NbIn in P4/mmm | r²SCAN | B0 137 GPa
HgCd₂Te₃ in Cc, monoclinic | r2SCAN+rVV10 | B0 43 GPa
Nb₃Mo₂Ru in Cmmm, orthorhombic | r²SCAN | B0 234 GPa
Bi₃ScO₆ in R3̄, rhombohedral | r2SCAN+rVV10 | B0 84 GPa
MoTc in Pm-3m | r²SCAN | B0 296 GPa
potassium metaarsenate (KAsO₃) in P1̄, triclinic | r²SCAN | B0 23 GPa
TaGe in P2₁3, cubic | r²SCAN | B0 188 GPa
ZnMnCr4S8 in F-43m | r²SCAN | B0 91 GPa
LiSn₂Te₃ in Immm, orthorhombic | r2SCAN+rVV10 | B0 42 GPa
Zr₃Ni₄As₄ in Pm, monoclinic | r²SCAN | B0 144 GPa
CuMnPO₄ in Cmcm, orthorhombic | r2SCAN+U | B0 135 GPa
TbAu₂Si₂ in I4/mmm, tetragonal | r²SCAN | B0 128 GPa